Within DFT-r2SCAN, gallium-site zinc (Zn_Ga) in Al3 Ga2 Sn1 Sr5 in P-6m2 (1 out of 6) is found to have a lattice constant a of 5.771 Å, a lattice constant c of 10.70 Å, a mean distance from the doped site to its 3 nearest neighbours of 2.646 Å and a change in volume per atom of 0.075 %.

Within DFT-PBEsol, Li substituting for Au (site 2 of 2) in MoPd12Au3 in P4/mmm (1 in 6) is found to have a lattice constant a of 3.897 Å, a lattice constant c of 15.66 Å, a mean distance from the doped site to its 12 nearest neighbours of 2.757 Å and a change in volume per atom of -0.822 %.

Au1 Cu1 In2 Te4 in I-4 was studied in DFT-r2SCAN, where its lattice constant a equals 6.328 Å and its lattice constant c equals 12.69 Å.

Within DFT-r2SCAN, zinc-site indium (In_Zn) in wolframite-type zinc molybdate (1 out of 4) is found to have a lattice constant a of 4.724 Å, a lattice constant b of 5.758 Å, a lattice constant c of 4.929 Å, a mean distance from the doped site to its 6 nearest neighbours of 2.153 Å and a change in volume per atom of 2.543 %.

Oxygen-site hydrogen (H_O) (next to 3 V) in Ca1 O5 V2 in P21/m (1 out of 20) was studied in DFT-HSE06, where its lattice constant a equals 3.548 Å, its lattice constant b equals 11.33 Å, its lattice constant c equals 5.022 Å, its mean distance from the doped site to its 3 nearest neighbours equals 1.963 Å and its change in volume per atom equals 0.032 %.

Ga3 In2 P5 in Imm2 was studied in DFT-HSE06, where its lattice constant a equals 3.979 Å, its lattice constant b equals 19.99 Å, its lattice constant c equals 5.629 Å, its density equals 4.402 g/cm³, its mean distance to the nearest neighbour equals 2.399 Å and its mean distance from In to its 4 nearest neighbours equals 2.528 Å.

Cu2 La1 Sb2 in Cmme was studied in DFT-PBEsol, where its lattice constant a equals 6.495 Å, its lattice constant b equals 6.561 Å and its lattice constant c equals 9.958 Å.

Within DFT-r2SCAN, Ni substituting for Pt in Nb6PtAg in Pm-3 (1 in 4) is found to have a lattice constant a of 5.183 Å, a mean distance from the doped site to its 12 nearest neighbours of 2.842 Å and a change in volume per atom of -0.704 %.

Molybdenum-site silver (Ag_Mo) in Mo1 Ta2 W1 in F-43m (1 out of 8) was studied in DFT-r2SCAN, where its lattice constant a equals 6.447 Å, its mean distance from the doped site to its 8 nearest neighbours equals 2.828 Å and its change in volume per atom equals 0.399 %.

Within DFT-r2SCAN, La2AuZnSi2 in P-6m2 is found to have a lattice constant a of 4.278 Å and a lattice constant c of 8.772 Å.

Within DFT-HSE06, Se substituting for S in LaSF in P4/nmm (1 in 8) is found to have a lattice constant a of 4.053 Å, a lattice constant c of 7.011 Å, a mean distance from the doped site to its 13 nearest neighbours of 3.238 Å and a change in volume per atom of 1.054 %.

Within DFT-r2SCAN, Cd3ZnS3Se in Amm2 is found to have a lattice constant a of 4.099 Å, a lattice constant b of 8.243 Å and a lattice constant c of 11.67 Å.

Fe1 P1 Pd1 Pt4 in P4/mmm was studied in DFT-r2SCAN (remark: not the ground state), where its lattice constant a equals 3.906 Å and its lattice constant c equals 6.841 Å.

Fe1 Ni1 Zn2 in P4mm was studied in DFT-PBEsol, where its lattice constant a equals 2.590 Å and its lattice constant c equals 7.144 Å.

Germanium-site lead (Pb_Ge) in Ge3 Hf3 Ti2 in P63/mcm (1 out of 12) was studied in DFT-r2SCAN, where its lattice constant a equals 7.849 Å, its lattice constant c equals 5.363 Å, its mean distance from the doped site to its 11 nearest neighbours equals 2.922 Å and its change in volume per atom equals 1.809 %.

Within DFT-r2SCAN, tin-site bismuth (Bi_Sn) in In1 Mg7 Sn2 in I4/mmm (with 10% bismuth) is found to have a lattice constant a of 4.815 Å, a lattice constant c of 21.19 Å, a mean distance from the doped site to its 8 nearest neighbours of 3.039 Å and a change in volume per atom of 0.845 %.